Computed values

DFT-PBE run on Al6 N8 Si1 Zn1 in Pm finished: min. Zn–1NN distance = 2.039 Å, longest center-to-vertex distance in the Zn coordination polyhedron = 2.083 Å